Simulation summary

Crystal, Symmetry, Case, Method, Remark, Surface energy per unit area [J/m^2]
GeO2, I41/amd, (213) surface, r2SCAN, -, 1.14
Pt₂RhO₆, P4₂/mnm, (100) facet, r2SCAN, -, 1.82
HgCd₃Te₂Se₂, Pmn2₁, (210) facet, r2SCAN+rVV10, -, 0.32
NdCo9Si4, I4/mcm, (001) surface, r2SCAN, -, 2.30
Ta₇Nb₁₂N₂₀, P6₃/mmc, (101̄0) facet, r2SCAN, -, 2.40
ZrCu5, F-43m, (210) surface, r2SCAN, -, 1.94
platinum manganese, P4/mmm, (112) facet, r2SCAN, -, 2.07
Mg₄NbV₄P₁₅O₄₈, P1, (11̄0) facet, r2SCAN+U, may be polar, 0.96
GdBi17Te17Se18S, Cm, (11-2) surface, r2SCAN+rVV10, -, 0.38
ZnIn₂SiP₄, I4̄2m, (110) facet, r2SCAN+rVV10, -, 0.95
Sr10As2S7, P21/c, (10-1) surface, r2SCAN, -, 0.51
Hf₃Bi₂N₂, R3̄m, (0001) facet, r2SCAN, -, 0.06
Sc₃CrO₆, R3̄, (112̄3) facet, r2SCAN, -, 1.51
Ta₂NiRhBe₂, Cmcm, "(130) facet, without spin polarization", r2SCAN, -, 2.55
TlAgS, Pnma, (201) facet, r2SCAN, -, 0.29
LiAl3, I4/mmm, (112) surface, r2SCAN, -, 0.70
ScAg₃Hg₂, P2₁/m, (201) facet, r2SCAN, -, 0.88
YMoN₃, C2/c, (010) facet, r2SCAN, -, 1.14
magnesium sulfide, P4mm, (110) facet, r2SCAN, -, 0.48
HfTi₂N₃, Pnma, (010) facet, r2SCAN, -, 1.48
monoclinic BaBiO3, C2/m, (11-1) surface, r2SCAN+rVV10, perhaps lowered by a distortion, 0.68
SrCaPd, Pnma, (201) facet, r2SCAN, -, 0.54
Sc4InN3, P63/mmc, (10-12) surface, r2SCAN, -, 1.66
HfZr4Ge3, I4/mcm, (211) surface, r2SCAN, -, 1.93